{"compound": "Ca2Ni4GaGe3", "space_group": "P-4m2, tetragonal", "method": "r2SCAN", "mean net atomic charge of Ca from Bader analysis [e]": 1.40, "mean net atomic charge of Ni from Bader analysis [e]": -0.45, "mean net atomic charge of Ga from Bader analysis [e]": 0.09, "mean net atomic charge of Ge from Bader analysis [e]": -0.36}
{"compound": "Ba5In", "space_group": "C2/m, monoclinic", "method": "r2SCAN", "volume [Å^3/atom]": 57.1}
{"compound": "SrMgInGe2", "space_group": "I-4m2, tetragonal", "method": "r2SCAN", "number of 5s electrons per indium atom in filled states": 1.2, "normalized first moment of the occupied In 5s projected density of states about EF [eV]": -6.28, "number of 5p electrons per indium atom in filled states": 2.4, "normalized first moment of the occupied In 5p projected density of states about EF [eV]": -3.77, "number of 4s electrons per germanium atom in filled states": 1.6, "normalized first moment of the occupied Ge 4s projected density of states about EF [eV]": -8.31}
{"compound": "CeSbS", "space_group": "P4/nmm, tetragonal", "method": "r2SCAN+rVV10", "bandgap calculated with spin–orbit coupling (SOC) [eV]": 0.00}
{"compound": "LaRh3Cu2", "space_group": "P6/mmm, hexagonal", "method": "r2SCAN", "colour parameter L*": 84, "a* coordinate in CIELAB color space": 0.00, "CIELAB b*": 6, "C* (CIELAB color)": 6}
{"compound": "Li8CoO6", "space_group": "P63cm", "method": "r2SCAN+U", "elastic modulus c11 [GPa]": 146, "elastic modulus c12 [GPa]": 50.8, "elastic modulus c13 [GPa]": 45.2, "elastic modulus c33 [GPa]": 144, "elastic modulus c44 [GPa]": 57.3}
{"compound": "RhPt5Zn4", "space_group": "P4/mmm, tetragonal", "method": "r2SCAN", "imaginary part of the dielectric constant due to interband transitions at 3 eV": 12, "imaginary part of the dielectric constant due to interband transitions at 5 eV": 6.1}
{"compound": "Mg2Ru5AlB2", "space_group": "P4/mbm, tetragonal", "method": "r2SCAN", "mean net atomic charge of Mg from Bader analysis [e]": 1.62, "mean net atomic charge of Ru from Bader analysis [e]": -0.92, "mean net atomic charge of Al from Bader analysis [e]": 1.87, "mean net atomic charge of B from Bader analysis [e]": -0.26}
{"compound": "LaScIn", "space_group": "P4/nmm", "method": "r2SCAN", "spontaneous magnetization [T]": 0.14, "spin polarization ratio at the Fermi level [%]": 79}
{"compound": "Cu2V3Sb(PO4)6", "space_group": "P1, triclinic", "method": "r2SCAN+U", "main component Vzz of the EFG tensor at Sb [×10²¹ V/m²]": 2.65, "Sb-site field-gradient asymmetry parameter": 0.80, "size of the Sb NMR quadrupolar coupling CQ [MHz]": 34.7, "max. NQR freq. (Sb) [MHz]": 9.50}
{"compound": "PdTe", "space_group": "R-3m", "method": "r2SCAN+rVV10", "number of 4d electrons per palladium atom in filled states": 9.2, "normalized first moment of the occupied Pd 4d projected density of states about EF [eV]": -3.28, "number of 5s electrons per tellurium atom in filled states": 1.8, "normalized first moment of the occupied Te 5s projected density of states about EF [eV]": -11.56, "number of 5p electrons per tellurium atom in filled states": 4.1, "normalized first moment of the occupied Te 5p projected density of states about EF [eV]": -3.34}
{"compound": "Ca2FeAl2Si3O13", "space_group": "P2_1/m, monoclinic", "method": "r2SCAN+U", "total magnetic moment per atom [Bohr magnetons per atom]": 0.00}